Calculated properties

GeIrY [#62] by DFT-r2SCAN => imaginary dielectric function ε2 (interband only) at 0.5 eV 26, imaginary dielectric function ε2 (interband only) at 0.75 eV 22, imaginary dielectric function ε2 (interband only) at 1 eV 23, imaginary dielectric function ε2 (interband only) at 1.25 eV 22, imaginary dielectric function ε2 (interband only) at 1.5 eV 20, imaginary dielectric function ε2 (interband only) at 2 eV 13
BaNiPdGe2 [I-4m2] by DFT-r2SCAN => imaginary dielectric function ε2 (interband only) at 0.5 eV 16, imaginary dielectric function ε2 (interband only) at 0.75 eV 11, imaginary dielectric function ε2 (interband only) at 1 eV 15, imaginary dielectric function ε2 (interband only) at 1.25 eV 22, imaginary dielectric function ε2 (interband only) at 1.5 eV 26, imaginary dielectric function ε2 (interband only) at 2 eV 9.0